Simulation summary

Task: estimate the r²SCAN+rVV10 result for Rb2AsCl5 (space group I4mm, no. 107).
Answer: density 2.94 g/cm3, E_hull (compound itself excluded from the hull) 23 meV per atom and crystal binding energy relative to isolated atoms 3.03 eV/atom

Q: What does r²SCAN+rVV10 give for CaInN (space group Cmcm, no. 63)?
A: The density is 5.30 g/cm3, the E_hull (compound itself excluded from the hull) is -62 meV per atom, the crystal binding energy relative to isolated atoms is 4.02 eV/atom and the D(EF) is 0.04 per eV per atom.